DFT results

At the BKS (force field) level, the alpha-quartz silicon(IV) oxide (0001) surface in P3<sub>1</sub>21 (slab thickness = 5.5 Å) shows a γ<sub>surf</sub> of 3.6 J m⁻². In experiments on SiO2 (quartz, P3121), the mean surface energy is 0.78 J/m² (powder).
At the DFT (PBE) level, the (100) face of monoclinic MgSiO<sub>3</sub> (magnesium metasilicate) in C2/m (slab thickness = 6.3 Å) shows a γ<sub>surf</sub> of 0.1 J m⁻².
According to PET-OMat-S (machine-learned potential), the (110) surface of CoNi3B2 in Fmm2 (7.2 Å film) has a γ<sub>surf</sub> of 2.4 J m⁻².
According to vdW-DF-cx, the orthorhombic Nb1 W2 (100) surface in Fmmm (slab thickness = 4.8 Å) (remark: doubtful: it includes the strain energy of another functional's geometry) has a γ<sub>surf</sub> of 3.8 J m⁻².
According to MACE-MPA-0 (machine-learned potential), the trigonal Al1 C2 V1 (11-20) surface in P3m1 (slab thickness = 6.8 Å) has a γ<sub>surf</sub> of 2.0 J m⁻².
According to DFT (PBE), the (010) surface of C54 TiSi2 in Fddd (8.3 Å film) has a γ<sub>surf</sub> of 1.9 J m⁻².
At the PET-OMat-S (machine-learned potential) level, the rhombohedral C1 Ge3 (11-20) surface in R3m (slab thickness = 7.3 Å) shows a γ<sub>surf</sub> of 0.5 J m⁻².
According to DFT (PBEsol), the hexagonal Ca1 Li1 P1 (10-10) surface in P-62m (slab thickness = 6.0 Å) has a γ<sub>surf</sub> of 1.1 J m⁻².